Computed values

Compound & Case & Theory & Remark & Result \\
\hline
AlF3 & recoiling F atom, α-AlF3 structure, bonded to 2 Al, 176-atom cell at 0 K, kicked along [-0.81 -0.19 1 0.1], 79° from pointing at a bonded neighbour, on a line that passes 0.8 Å from the F atom 3.3 Å ahead, one trajectory after a recoil of 35.7 eV & r2SCAN molecular dynamics & - & recoil atom kinetic energy after 342.26 fs 0.13 eV \\
second transition state in the aqueous cleavage of the Si-Si bond of Si(OH)-Si at a corner of a ten-atom cage cut from silicon and capped with H, as on a (111) face (a cluster model of silicon) by water (helped by NH3) & 3 further explicit waters, etchant at 1 mol/L, direct path with no adduct; at this point: H transfer & B3LYP-D4/C-PCM & - & d(Si–Si) for the bond to the leaving group 4.154 angstrom; imaginary frequency (absolute value) 945 cm-1 \\
a-In-Zn-O (cation ratio In:Zn = 1:3) & O atom (bonded to 1 In and 3 Zn; 3.27 Å from the defect) at an O vacancy with one H 3.5 Å away (charge -1; as H on metal; the missing O was bonded to 1 In and 3 Zn; the metals nearest to the vacant site are Zn at 1.5 Å, Zn at 2.0 Å, Zn at 2.1 Å, In at 2.1 Å and In at 3.5 Å) & DFT (r2SCAN) & not checked against measurements; a learned potential made the glass; it may ionize in a larger cell; metals trap two of the electrons, and in HSE06 such forms are almost never as stable as charge +1; without the cell's charged background, about 0.2 eV higher per unit of positive charge; with the core hole its sign may differ & initial-state O 1s core-level shift (CLS) from the mean O binding energy in the defect-free film -0.38 eV; ΔE$_B$(O 1s, initial state) with respect to the same site in the defect-free cell 0.15 eV \\
amorphous SiO2 with 4.1 OH per nm² & band of the Si-O stretch of OH bonded to Si (mixed with the antisymmetric Si-O stretch of OH bonded to Si; bend of OH bonded to Si; the higher in wavenumber of 2 such; one mode per cell), 1.5 nm² cell & r2SCAN+rVV10 & one small patch, and a learned potential made the glass & d$_{avg}$ of the bonds involved in the stretching mode 1.594 angstrom; Cartesian interatomic force constant along the bond 32.4 eV/Å²; relative weight of the specified vibration in the band 35 % \\